Relaxed structures from a DFT study of interstitial Au in MgZnO2 (Pmc21)

They can include metastable forms and reference structures, such as a clean host or a free molecule. Learned potentials proposed many of the starting structures, and made any amorphous part.

A periodic cell (AuMg40O80Zn40, charge +1), relaxed in r2SCAN with forces of up to 0.18 eV/Å left:
161
Lattice="13.0582 0 0 6.5291 5.614 -10.3053 6.5291 11.228 5.1527" pbc="T T T"
Mg 9.794 9.941 -8.169
Mg 9.794 4.635 -7.757
Zn 8.146 7.41 -7.78
Zn 11.445 7.406 -7.782
Mg 13.044 10.272 -7.76
Mg 19.603 10.272 -7.756
Mg 6.54 4.686 -7.726
Mg 13.049 4.686 -7.729
Mg 16.324 4.707 -7.68
Zn 14.692 7.504 -7.726
Zn 17.958 7.504 -7.725
Mg 16.324 10.269 -7.72
O 9.795 6.507 -7.16
O 11.411 9.303 -7.231
O 21.237 9.305 -7.228
O 6.525 6.543 -7.122
O 13.067 6.543 -7.123
O 16.324 6.576 -7.102
O 14.674 9.387 -7.145
O 17.973 9.387 -7.144
O 13.033 12.141 -7.117
O 16.325 12.141 -7.13
O 19.615 12.142 -7.115
O 4.903 3.851 -7.049
O 14.687 3.854 -7.049
Au 9.797 11.387 -6.095
Zn 8.182 3.745 -5.165
Zn 11.407 3.74 -5.165
Mg 6.537 6.591 -5.15
Mg 9.796 6.571 -5.188
Mg 13.054 6.589 -5.152
Zn 8.123 9.348 -5.208
Zn 11.472 9.345 -5.212
Zn 14.686 9.37 -5.152
Zn 17.956 9.371 -5.152
Mg 16.323 12.185 -5.166
Zn 14.689 14.965 -5.162
Zn 17.955 14.966 -5.162
Mg 16.324 6.604 -5.122
Mg 13.018 12.211 -5.137
Mg 19.629 12.212 -5.137
Zn 21.222 14.975 -5.117
Zn 24.488 14.974 -5.117
Zn 4.895 3.819 -5.048
Zn 14.693 3.818 -5.048
O 6.575 4.722 -4.57
O 9.796 4.716 -4.56
O 13.013 4.721 -4.572
O 8.186 7.509 -4.592
O 11.406 7.508 -4.591
O 14.677 7.497 -4.561
O 17.971 7.497 -4.562
O 13.031 10.327 -4.562
O 16.322 10.319 -4.568
O 19.615 10.327 -4.563
O 14.687 13.081 -4.572
O 17.96 13.081 -4.575
O 13.07 15.933 -4.551
O 16.323 15.915 -4.574
O 19.578 15.933 -4.554
O 16.323 4.745 -4.471
O 22.854 15.916 -4.503
O 9.797 10.39 -4.315
O 11.532 13.189 -4.305
O 21.116 13.19 -4.306
Mg 9.794 12.472 -3.939
Zn 4.908 1.838 -2.624
Zn 14.677 1.837 -2.622
Zn 8.187 1.87 -2.552
Mg 6.571 4.658 -2.617
Mg 9.794 4.668 -2.589
Mg 13.015 4.658 -2.619
Zn 8.164 7.484 -2.597
Zn 11.421 7.484 -2.595
Zn 14.701 7.485 -2.559
Zn 17.941 7.485 -2.562
Mg 13.061 10.263 -2.587
Mg 16.32 10.277 -2.601
Mg 19.582 10.264 -2.588
Zn 14.722 13.092 -2.588
Zn 17.922 13.091 -2.591
Zn 11.404 1.868 -2.549
Mg 16.321 4.677 -2.471
Mg 9.792 10.21 -2.324
Zn 11.666 13.224 -2.29
Zn 20.98 13.229 -2.293
O 4.943 3.724 -2.103
O 14.641 3.723 -2.102
O 8.179 3.752 -1.983
O 11.409 3.751 -1.983
O 6.543 6.522 -2.029
O 9.793 6.541 -1.98
O 13.042 6.521 -2.028
O 14.693 9.382 -2.022
O 17.949 9.382 -2.024
O 16.322 12.136 -1.963
O 9.793 12.206 -1.999
O 14.687 14.971 -2.003
O 17.96 14.971 -2.004
O 16.322 6.559 -1.938
O 8.119 9.344 -1.943
O 11.464 9.344 -1.943
O 13.146 12.094 -1.884
O 19.502 12.097 -1.887
Mg 3.265 0.93 -0.064
Zn 4.992 3.683 -0.14
Zn 14.59 3.685 -0.139
Mg 6.557 6.555 -0.072
Mg 13.03 6.557 -0.07
Mg 6.543 0.947 -0.02
Mg 9.796 0.945 0.024
Mg 13.048 0.946 -0.018
Zn 8.18 3.742 0.002
Zn 11.411 3.744 0
Mg 9.795 6.561 -0.004
Zn 14.693 9.386 -0.044
Zn 17.944 9.385 -0.047
Mg 9.792 12.207 0.002
Mg 16.323 12.179 0.009
Mg 16.323 6.567 0.075
Zn 8.106 9.333 0.053
Zn 11.472 9.336 0.053
Mg 13.106 12.162 0.081
Mg 19.539 12.161 0.079
O 3.263 4.571 0.241
O 1.637 1.839 0.538
O 4.894 1.837 0.537
O 14.627 7.505 0.472
O 18.021 7.505 0.472
O 9.791 10.308 0.52
O 11.441 13.099 0.526
O 21.203 13.099 0.528
O 8.161 1.86 0.589
O 11.431 1.861 0.589
O 6.525 4.693 0.571
O 9.795 4.697 0.614
O 13.062 4.696 0.575
O 8.163 7.45 0.594
O 11.425 7.452 0.595
O 16.32 10.307 0.619
O 14.717 13.106 0.616
O 17.929 13.103 0.618
O 13.075 10.297 0.656
O 19.564 10.296 0.654
O 16.322 6.452 2.347
Zn 4.989 7.524 2.439
Zn 14.599 7.526 2.439
Mg 9.792 10.247 2.523
Zn 8.162 7.454 2.58
Zn 11.432 7.457 2.581
Mg 6.516 10.249 2.616
Mg 16.323 10.247 2.59
Mg 13.07 10.252 2.618
O 8.167 9.348 3.147
O 11.419 9.351 3.146
O 9.793 12.128 3.108
O 14.702 9.322 3.202
O 17.944 9.32 3.202
O 13.068 12.136 3.161
O 16.324 12.111 3.209
O 19.579 12.132 3.163

A periodic cell (AuMg16O32Zn16, charge +2, atomic moments summing to 0.9 μB), relaxed in r2SCAN:
65
Lattice="-6.5291 5.614 5.1527 -6.5291 5.614 -5.1527 -6.5291 -5.614 5.1527" pbc="T T T"
O -6.041 5.011 -4.208
Mg -9.785 4.642 -2.568
Mg -6.368 4.791 -2.192
O -8.083 3.73 -2.03
O -9.769 6.527 -2.031
O -4.805 3.704 -1.89
Zn -11.429 3.748 -0.066
Mg -9.766 6.611 -0.085
Mg -9.809 0.931 0.023
Mg -6.506 0.923 -0.032
Mg -3.26 0.904 0.009
Mg -13.004 1.045 -0.012
Zn -8.148 3.711 0.049
Mg -13.043 6.467 -0.005
Zn -11.249 9.348 -0.01
Zn -4.841 3.639 0.079
O -9.774 4.722 0.413
O -8.145 1.832 0.501
O -6.501 4.676 0.519
O -4.898 1.783 0.614
O -11.375 1.927 0.607
O -13.028 4.641 0.643
O -11.419 7.453 0.585
Au -13.752 9.07 0.784
Mg -9.846 4.766 2.34
Zn -8.125 1.742 2.47
Mg -6.538 4.616 2.534
Mg -9.754 -0.981 2.601
Mg -6.534 -0.977 2.601
Zn -4.897 1.829 2.582
Zn -14.658 1.86 2.559
Zn -11.418 1.868 2.572
Mg -16.307 4.599 2.629
Mg -13.008 4.601 2.605
Zn -11.398 7.484 2.595
Zn -14.718 7.352 2.724
O -8.255 3.704 2.898
O -4.891 -1.888 3.125
O -13.03 6.496 3.147
O -8.137 -1.877 3.222
O -9.777 0.924 3.216
O -6.53 0.895 3.195
O -14.655 3.731 3.187
O -4.921 3.722 3.193
O -11.291 3.755 3.239
O -16.355 6.479 3.209
O -9.79 6.503 3.187
O -13.032 1.055 3.331
Zn -9.226 3.399 4.486
Zn -8.141 -1.921 5.195
Mg -9.899 0.767 5.18
Zn -14.682 3.698 5.155
Zn -11.632 3.708 5.242
Mg -13.08 0.997 5.278
O -8.15 -3.812 5.739
O -8.275 1.733 5.711
O -9.776 -1.021 5.833
O -11.401 1.846 5.775
O -14.721 1.858 5.809
O -9.907 4.628 5.76
O -16.238 4.691 5.79
O -13.133 4.713 5.794
Zn -11.431 1.84 7.763
Zn -14.699 1.867 7.792
O -13.059 0.857 8.331

A periodic cell (AuMg16O32Zn16, charge +2, atomic moments summing to 0.9 μB), relaxed in r2SCAN with forces of up to 0.21 eV/Å left:
65
Lattice="-6.5291 5.614 5.1527 -6.5291 5.614 -5.1527 -6.5291 -5.614 5.1527" pbc="T T T"
Mg -6.631 4.478 -2.599
O -4.861 3.782 -1.979
O -9.795 6.484 -1.956
O -8.248 3.691 -1.939
Zn -11.337 3.939 -0.317
Mg -9.753 0.89 -0.037
Mg -3.232 0.957 0.029
Zn -8.174 3.699 0.034
Zn -4.856 3.704 0.042
Mg -13 6.516 0.025
Mg -9.773 6.556 0.008
Zn -11.4 9.316 0.037
Mg -6.504 0.982 0.052
O -11.432 1.901 0.261
O -8.178 1.819 0.623
O -4.858 1.838 0.624
O -6.514 4.586 0.637
O -9.806 4.67 0.643
O -11.395 7.442 0.633
O -13.042 10.262 0.61
O -12.938 4.599 0.7
Zn -11.672 2.776 1.839
Mg -6.517 -0.961 2.492
Mg -3.217 -0.946 2.482
Mg -9.622 -1.149 2.553
Zn -4.871 1.827 2.603
Zn -14.754 1.868 2.573
Zn -8.058 1.858 2.584
Mg -6.495 4.543 2.59
Mg -16.322 4.561 2.616
Mg -9.723 4.736 2.63
Zn -14.704 7.471 2.624
Zn -11.39 7.46 2.591
Mg -13.132 4.828 2.69
O -4.863 -1.882 2.953
O -16.306 6.454 3.132
O -8.014 -1.951 3.222
Au -11.378 0.801 3.248
O -6.472 0.856 3.211
O -14.651 3.723 3.169
O -8.159 3.713 3.167
O -4.878 3.685 3.217
O -11.443 3.948 3.212
O -9.765 6.587 3.223
O -13.036 6.656 3.248
O -13.37 0.701 3.342
O -9.406 0.668 3.355
Mg -6.541 -4.762 5.054
Zn -14.665 3.707 5.143
Zn -8.134 3.68 5.138
Zn -8.084 -1.923 5.194
Zn -11.396 3.712 5.199
Mg -9.635 0.858 5.35
Mg -13.145 0.864 5.351
O -11.388 1.785 5.687
O -13.042 4.686 5.688
O -9.75 4.67 5.683
O -8.083 -3.811 5.764
O -9.732 -1.026 5.813
O -8.056 1.838 5.81
O -14.717 1.866 5.796
O -16.291 4.659 5.767
Zn -14.644 1.828 7.763
Zn -11.396 1.807 7.76
O -13.02 0.825 8.234

A periodic cell (AuMg16O32Zn16, charge +1), relaxed in r2SCAN with forces of up to 0.35 eV/Å left:
65
Lattice="-6.5291 5.614 5.1527 -6.5291 5.614 -5.1527 -6.5291 -5.614 5.1527" pbc="T T T"
Mg -6.527 4.689 -2.62
O -4.895 3.798 -2.028
O -8.164 3.882 -1.966
O -9.727 6.568 -2.004
Mg -3.184 0.884 -0.072
Mg -9.872 0.928 0.015
Zn -11.521 3.774 0.025
Zn -8.178 3.838 0.008
Zn -4.887 3.86 -0.047
Mg -9.82 6.558 -0.009
Zn -11.433 9.381 -0.018
Mg -6.549 0.957 0.175
O -8.26 1.924 0.401
O -4.803 1.904 0.357
O -11.465 1.864 0.582
O -9.849 4.705 0.573
O -6.522 4.701 0.619
O -11.525 7.434 0.638
O -13.057 10.296 0.563
O -13.084 4.554 0.95
Mg -13.229 6.453 1.196
Zn -4.458 2.109 2.23
Mg -6.549 -1.147 2.317
O -6.697 0.786 2.278
Zn -8.311 1.932 2.41
Zn -14.6 1.858 2.531
Mg -9.782 4.629 2.529
Mg -9.751 -0.95 2.608
Mg -3.3 -0.923 2.589
Zn -11.413 1.844 2.552
Mg -6.519 4.638 2.582
Zn -11.368 7.519 2.852
Zn -14.87 7.625 2.863
Mg -13.036 4.492 3.018
O -4.829 3.802 3.118
O -9.778 6.484 3.131
O -8.133 -1.897 3.167
O -4.935 -1.86 3.157
O -13.024 0.917 3.192
O -9.778 0.917 3.187
O -14.784 3.688 3.188
O -11.306 3.674 3.21
O -8.155 3.728 3.159
O -16.392 6.514 3.229
O -13.089 6.533 3.177
Au -5.936 1.261 4.022
Mg -6.535 -4.669 5.131
Zn -14.809 3.664 5.146
Zn -8.09 -1.866 5.17
Mg -13.063 0.958 5.16
Mg -9.767 0.969 5.157
Zn -11.294 3.651 5.172
Zn -8.142 3.674 5.159
O -13.055 4.561 5.444
O -8.157 -3.771 5.713
O -9.751 -0.911 5.719
O -14.722 1.813 5.755
O -11.423 1.806 5.776
O -16.35 4.679 5.795
O -9.757 4.685 5.778
O -8.262 1.895 5.978
Mg -9.744 -0.89 7.682
Zn -14.681 1.841 7.731
Zn -11.458 1.852 7.753
O -13.075 0.887 8.329

A periodic cell (AuMg16O32Zn16, charge +3), relaxed in HSE06 with forces of up to 0.24 eV/Å left:
65
Lattice="-6.5291 5.614 5.1527 -6.5291 5.614 -5.1527 -6.5291 -5.614 5.1527" pbc="T T T"
Mg -6.52 4.668 -2.607
Mg -9.752 4.671 -2.535
O -4.891 3.799 -1.969
O -8.141 3.788 -1.941
O -9.8 6.581 -1.942
Zn -8.096 3.772 0.026
Zn -4.88 3.801 0
Mg -9.784 6.621 0.03
Zn -11.422 9.453 0.028
Mg -9.755 0.957 0.058
Mg -6.508 1 0.111
Mg -3.308 0.988 0.108
Zn -11.244 3.662 0.054
O -12.904 4.889 0.082
Mg -13.084 6.896 0.111
O -11.42 1.849 0.593
O -8.162 1.901 0.612
O -9.759 4.744 0.611
O -6.499 4.721 0.643
O -13.06 10.369 0.573
O -4.898 1.949 0.652
O -11.369 7.58 0.661
O -6.303 -0.804 1.079
Zn -14.68 1.85 2.53
Mg -13.03 4.7 2.545
Mg -9.756 -0.95 2.605
Zn -11.466 1.828 2.583
Zn -8.331 2.012 2.555
Zn -4.815 2.06 2.593
Mg -9.85 4.635 2.581
Mg -6.543 4.696 2.6
Zn -8.482 7.267 2.742
Zn -14.654 7.537 2.663
Zn -11.493 7.549 2.651
O -8.204 -2.071 3.064
O -4.885 -2.107 3.148
Au -6.064 -0.506 3.138
O -14.62 3.753 3.127
O -13.089 0.914 3.153
O -9.826 0.942 3.209
O -11.479 3.73 3.175
O -8.201 3.855 3.198
O -4.847 3.9 3.199
O -13.069 6.501 3.244
O -6.63 1.361 3.277
O -10.015 6.419 3.303
O -16.188 6.454 3.254
Zn -8.204 -1.858 5.009
Zn -14.925 3.713 5.016
Mg -6.543 -4.61 5.122
Mg -13.073 0.893 5.081
Zn -11.287 3.816 5.124
Mg -9.827 1.033 5.168
Zn -8.169 3.824 5.173
O -8.161 -3.682 5.71
O -9.73 -0.855 5.713
O -14.589 1.962 5.828
O -11.573 1.965 5.842
O -8.246 1.962 5.839
O -16.295 4.728 5.798
O -9.774 4.742 5.83
Mg -13.161 2.938 7.013
Mg -9.719 -0.962 7.667
Zn -11.244 1.554 7.794
O -13.104 1.054 8.243

A periodic cell (AuMg16O32Zn16, charge +2, net moment 1 μB), relaxed in HSE06 with forces of up to 0.17 eV/Å left:
65
Lattice="-6.5291 5.614 5.1527 -6.5291 5.614 -5.1527 -6.5291 -5.614 5.1527" pbc="T T T"
Mg -6.497 4.667 -2.597
Mg -9.738 4.661 -2.541
O -4.86 3.797 -1.966
O -8.121 3.787 -1.948
O -9.802 6.575 -1.947
Zn -8.132 3.759 0.025
Zn -4.892 3.778 0.006
Mg -9.772 6.641 0.033
Zn -11.414 9.424 0.03
Mg -6.534 0.945 0.06
Mg -9.768 0.955 0.076
Mg -3.317 0.967 0.096
Zn -11.401 3.74 0.057
Mg -13.097 6.749 0.188
O -11.429 1.869 0.56
O -8.156 1.884 0.626
O -4.928 1.906 0.649
O -9.792 4.74 0.566
O -6.518 4.705 0.636
O -13.036 4.779 0.551
O -13.061 10.354 0.583
O -11.387 7.55 0.655
Zn -14.673 1.859 2.53
Mg -16.243 4.662 2.524
Mg -9.854 4.665 2.537
Mg -9.713 -0.947 2.624
Zn -11.456 1.834 2.55
Zn -8.309 2.028 2.575
Zn -4.808 2.09 2.592
Mg -13.047 4.676 2.561
Mg -6.543 4.7 2.598
Zn -14.652 7.535 2.648
Zn -11.481 7.545 2.636
Au -5.962 -0.358 3.033
O -4.867 -2.061 3.096
O -8.091 -1.988 3.114
O -14.656 3.73 3.136
O -11.444 3.719 3.125
O -13.076 0.915 3.165
O -9.816 0.948 3.203
O -8.215 3.889 3.185
O -4.845 3.923 3.196
O -13.062 6.523 3.219
O -16.183 6.464 3.268
O -9.97 6.456 3.284
O -6.609 1.471 3.359
Mg -6.546 -4.624 5.131
Zn -8.135 -1.834 5.102
Mg -13.083 0.896 5.105
Zn -14.788 3.812 5.061
Zn -11.318 3.796 5.06
Mg -9.84 1.017 5.167
Zn -8.169 3.802 5.162
O -8.181 -3.72 5.706
O -9.764 -0.872 5.717
O -11.554 1.933 5.845
O -8.253 1.946 5.829
O -13.029 4.619 5.789
O -16.304 4.715 5.813
O -9.801 4.718 5.814
O -14.6 1.949 5.867
Mg -13.116 3.018 6.997
Zn -11.238 1.586 7.809
Zn -14.953 1.706 7.901
O -13.082 1.041 8.267

A periodic cell (AuMg16O32Zn16, charge +1), relaxed in HSE06 with forces of up to 0.20 eV/Å left:
65
Lattice="-6.5291 5.614 5.1527 -6.5291 5.614 -5.1527 -6.5291 -5.614 5.1527" pbc="T T T"
Mg -6.451 4.731 -2.645
Mg -9.812 4.659 -2.4
O -9.792 6.667 -2.279
O -8.068 3.706 -2.213
O -4.894 3.774 -2.012
Zn -7.721 3.5 -0.347
O -9.952 4.824 -0.286
Mg -9.816 6.756 -0.252
Zn -11.57 3.688 -0.169
Mg -6.48 0.884 -0.041
Mg -9.783 0.975 0.007
Zn -4.809 3.76 -0.043
Mg -13.015 6.563 0.031
Zn -11.417 9.392 0.002
Mg -3.243 1.121 0.43
O -8.092 1.814 0.544
O -11.417 1.893 0.583
O -4.988 1.925 0.61
O -13.041 4.696 0.608
O -6.466 4.66 0.568
O -11.4 7.515 0.59
O -13.046 10.353 0.558
Au -9.205 4.358 1.468
Zn -14.685 7.366 2.526
Mg -9.799 -0.945 2.557
Mg -6.604 -0.93 2.592
Zn -8.168 1.835 2.562
Zn -11.404 1.942 2.587
Zn -5.012 1.948 2.564
Zn -14.565 1.96 2.588
Mg -13.032 4.646 2.582
Mg -16.329 4.657 2.585
Mg -6.55 4.673 2.568
Zn -11.367 7.485 2.596
O -4.992 -1.926 2.979
O -9.793 0.931 3.144
O -13.022 6.525 3.147
O -8.198 -1.863 3.16
O -13.025 0.934 3.196
O -6.552 0.936 3.216
O -14.688 3.803 3.197
O -8.257 3.789 3.21
O -4.928 3.795 3.179
O -16.318 6.528 3.193
O -11.521 3.726 3.399
O -9.822 6.675 3.508
Mg -9.961 4.782 3.758
Mg -6.516 -4.629 5.113
Zn -8.148 -1.839 5.129
Mg -9.796 0.925 5.114
Mg -13.095 0.924 5.162
Zn -14.726 3.761 5.172
Zn -11.6 3.608 5.433
Zn -8.104 3.704 5.43
O -8.16 1.815 5.704
O -14.732 1.862 5.733
O -9.821 4.692 5.736
O -8.046 -3.672 5.783
O -9.761 -0.918 5.769
O -11.433 1.739 5.763
O -16.339 4.726 5.753
O -13.128 4.706 5.805
Zn -11.445 1.776 7.733
Zn -14.774 1.842 7.756
O -13.109 0.907 8.308

A periodic cell (AuMg16O32Zn16, charge +3, net moment 2 μB), relaxed in HSE06 with forces of up to 0.28 eV/Å left:
65
Lattice="-6.5291 5.614 5.1527 -6.5291 5.614 -5.1527 -6.5291 -5.614 5.1527" pbc="T T T"
Mg -6.443 4.675 -2.498
O -8.111 3.672 -2.167
O -9.828 6.614 -2.178
Mg -9.821 4.618 -2.14
O -4.844 3.699 -2.039
Zn -11.557 3.701 -0.119
Zn -8.062 3.694 -0.086
Zn -4.85 3.716 -0.07
Mg -9.798 6.675 -0.117
Mg -9.763 0.947 0.009
Mg -6.515 0.951 -0.005
Mg -13.08 6.498 0.023
Zn -11.439 9.38 0.002
Mg -12.891 1.016 0.11
O -9.802 4.697 0.106
O -6.496 4.734 0.413
O -11.45 7.475 0.531
O -11.322 1.924 0.613
O -8.147 1.879 0.572
O -13.088 4.622 0.599
O -13.113 10.337 0.618
O -5.022 1.94 0.705
Mg -3.412 1.023 0.962
Mg -9.921 4.552 2.092
Mg -6.472 4.671 2.361
Mg -9.775 -0.954 2.547
Mg -6.56 -0.933 2.513
Zn -11.432 7.463 2.531
Zn -14.578 1.932 2.65
Zn -11.344 1.891 2.597
Zn -8.197 1.874 2.577
Mg -13.042 4.641 2.567
Zn -5.127 1.989 2.708
O -9.709 6.417 2.742
Zn -14.69 7.274 2.684
O -8.225 3.887 2.838
O -8.157 -1.873 3.125
O -4.983 -1.915 3.08
O -13.003 0.945 3.09
O -14.694 3.777 3.116
O -11.38 3.773 3.104
O -9.774 0.904 3.179
O -6.614 0.904 3.216
O -4.946 3.829 3.183
O -16.388 6.5 3.199
O -12.998 6.497 3.187
Au -8.426 5.512 4.252
Zn -8.192 -1.901 5.092
Mg -9.802 0.89 5.14
Mg -13.02 1.001 5.05
Zn -11.428 3.746 5.085
Zn -14.688 3.826 5.098
O -14.66 1.904 5.559
O -8.179 -3.879 5.663
O -9.79 -0.979 5.744
O -11.409 1.865 5.705
O -16.338 4.694 5.737
O -13.035 4.698 5.708
O -8.181 1.707 5.826
O -9.78 4.7 5.795
Zn -8.153 3.557 5.966
Zn -14.654 2.001 7.498
Mg -9.814 -0.973 7.709
Zn -11.397 1.86 7.655
O -13.176 0.868 8.359

A periodic cell (AuMg16O32Zn16, charge +2, net moment 1 μB), relaxed in DD-RSH-CAM with forces of up to 0.22 eV/Å left:
65
Lattice="-6.5291 5.614 5.1527 -6.5291 5.614 -5.1527 -6.5291 -5.614 5.1527" pbc="T T T"
Mg -9.732 4.669 -2.556
Mg -6.504 4.678 -2.59
O -8.127 3.789 -1.952
O -4.871 3.797 -1.971
O -9.8 6.575 -1.945
Zn -8.135 3.763 0.025
Zn -4.888 3.781 0.004
Mg -9.774 6.629 0.03
Zn -11.416 9.428 0.03
Mg -9.763 0.953 0.068
Mg -6.531 0.953 0.057
Mg -3.316 0.964 0.092
Zn -11.391 3.732 0.066
Mg -13.092 6.749 0.164
O -13.028 4.783 0.523
O -11.424 1.862 0.566
O -8.156 1.882 0.622
O -4.922 1.903 0.643
O -9.792 4.74 0.584
O -6.518 4.71 0.633
O -11.387 7.545 0.647
O -13.06 10.355 0.593
Zn -14.671 1.867 2.538
Mg -16.244 4.674 2.536
Mg -13.048 4.688 2.542
Mg -9.729 -0.947 2.61
Zn -11.452 1.835 2.561
Zn -8.289 2.018 2.578
Zn -4.81 2.091 2.591
Mg -9.854 4.668 2.552
Mg -6.543 4.71 2.59
Zn -14.656 7.531 2.646
Zn -11.479 7.538 2.634
Au -5.97 -0.382 3.002
O -8.13 -2.013 3.105
O -4.873 -2.048 3.092
O -14.651 3.746 3.139
O -11.451 3.729 3.126
O -13.075 0.92 3.175
O -9.812 0.947 3.21
O -8.21 3.886 3.179
O -4.849 3.926 3.19
O -13.065 6.521 3.221
O -6.593 1.437 3.341
O -16.191 6.471 3.266
O -9.974 6.451 3.288
Mg -6.543 -4.63 5.138
Zn -8.142 -1.839 5.092
Mg -13.078 0.899 5.11
Zn -14.784 3.814 5.069
Zn -11.325 3.795 5.07
Mg -9.828 1.004 5.171
Zn -8.165 3.804 5.161
O -8.178 -3.726 5.708
O -9.764 -0.874 5.731
O -11.56 1.94 5.85
O -8.241 1.94 5.82
O -13.019 4.629 5.847
O -16.305 4.722 5.804
O -9.798 4.719 5.808
O -14.588 1.956 5.865
Mg -13.139 3.002 7.007
Zn -11.244 1.614 7.82
Zn -14.953 1.698 7.91
O -13.083 1.042 8.273

A periodic cell (AuMg16O32Zn16, charge +1), relaxed in DD-RSH-CAM with forces of up to 0.23 eV/Å left:
65
Lattice="-6.5291 5.614 5.1527 -6.5291 5.614 -5.1527 -6.5291 -5.614 5.1527" pbc="T T T"
Mg -6.45 4.733 -2.641
Mg -9.81 4.664 -2.397
O -9.795 6.661 -2.264
O -8.065 3.706 -2.217
O -4.893 3.781 -2.009
Zn -7.736 3.504 -0.348
O -9.937 4.811 -0.282
Zn -11.561 3.697 -0.175
Mg -9.819 6.731 -0.242
Mg -6.486 0.881 -0.029
Mg -9.786 0.968 0.003
Zn -4.816 3.763 -0.034
Mg -13.019 6.555 0.022
Zn -11.416 9.394 0
Mg -3.247 1.113 0.403
O -8.098 1.815 0.54
O -11.418 1.895 0.577
O -4.983 1.92 0.606
O -13.039 4.697 0.614
O -6.477 4.66 0.568
O -11.404 7.508 0.578
O -13.038 10.352 0.572
Au -9.195 4.356 1.476
Zn -14.685 7.367 2.524
Mg -9.799 -0.937 2.561
Mg -6.603 -0.927 2.585
Zn -8.171 1.833 2.568
Zn -11.406 1.938 2.594
Zn -5.003 1.944 2.559
Zn -14.58 1.953 2.58
Mg -16.326 4.66 2.587
Mg -13.032 4.654 2.591
Mg -6.541 4.684 2.571
Zn -11.381 7.489 2.598
O -4.991 -1.917 2.973
O -8.196 -1.852 3.161
O -13.03 0.934 3.194
O -9.795 0.932 3.157
O -6.551 0.934 3.211
O -14.686 3.801 3.189
O -8.25 3.797 3.21
O -4.927 3.796 3.172
O -16.321 6.527 3.194
O -13.028 6.525 3.163
O -11.512 3.737 3.398
O -9.823 6.663 3.486
Mg -9.954 4.783 3.749
Mg -6.52 -4.636 5.125
Zn -8.149 -1.837 5.137
Mg -9.799 0.923 5.123
Mg -13.093 0.92 5.155
Zn -14.726 3.762 5.169
Zn -11.592 3.619 5.428
Zn -8.098 3.703 5.433
O -8.158 1.81 5.706
O -14.733 1.855 5.724
O -9.816 4.693 5.711
O -8.059 -3.679 5.776
O -9.765 -0.918 5.774
O -11.439 1.744 5.76
O -16.338 4.726 5.761
O -13.129 4.704 5.807
Zn -11.447 1.782 7.729
Zn -14.762 1.851 7.762
O -13.104 0.907 8.323

A periodic cell (AuMg16O32Zn16, charge +3, net moment 2 μB), relaxed in DD-RSH-CAM with forces of up to 0.20 eV/Å left:
65
Lattice="-6.5291 5.614 5.1527 -6.5291 5.614 -5.1527 -6.5291 -5.614 5.1527" pbc="T T T"
Mg -6.432 4.69 -2.497
O -8.113 3.692 -2.173
O -9.824 6.596 -2.175
Mg -9.826 4.615 -2.123
O -4.845 3.709 -2.029
Zn -11.55 3.697 -0.104
Zn -8.066 3.691 -0.081
Zn -4.852 3.715 -0.055
Mg -9.798 6.664 -0.112
Mg -9.771 0.934 0.003
Mg -6.51 0.938 -0.004
Zn -11.436 9.384 0
Mg -12.896 0.997 0.118
O -9.801 4.694 0.124
O -6.499 4.724 0.432
O -11.452 7.469 0.521
O -11.332 1.905 0.606
O -8.149 1.863 0.554
O -13.09 4.63 0.588
O -13.093 10.334 0.645
O -5.015 1.925 0.706
Mg -3.409 1.012 0.973
Mg -9.918 4.563 2.107
Mg -6.478 4.675 2.374
Mg -9.775 -0.949 2.548
Mg -6.559 -0.931 2.517
Zn -11.464 7.485 2.516
Zn -11.349 1.888 2.593
Zn -8.197 1.858 2.559
Mg -13.046 4.652 2.551
Zn -14.582 1.939 2.664
Zn -5.115 1.984 2.703
O -9.715 6.432 2.713
Zn -14.693 7.28 2.684
O -8.229 3.889 2.825
O -8.157 -1.87 3.12
O -4.979 -1.909 3.092
O -13.006 0.948 3.107
O -14.694 3.791 3.115
O -11.39 3.776 3.083
O -9.774 0.907 3.181
O -6.611 0.906 3.21
O -4.947 3.829 3.177
O -16.386 6.5 3.199
O -13.002 6.498 3.19
Au -8.428 5.521 4.218
Zn -8.193 -1.905 5.094
Mg -9.797 0.892 5.141
Mg -13.013 0.985 5.058
Zn -11.425 3.748 5.073
Zn -14.683 3.826 5.096
Mg -6.56 0.885 5.162
O -14.657 1.897 5.551
O -8.178 -3.892 5.682
O -9.788 -0.975 5.743
O -11.408 1.866 5.705
O -16.332 4.691 5.743
O -13.028 4.694 5.716
O -8.178 1.714 5.834
O -9.767 4.712 5.759
Zn -8.147 3.573 5.985
Zn -14.646 2.001 7.492
Mg -9.818 -0.966 7.705
Zn -11.39 1.867 7.657
O -13.196 0.862 8.366
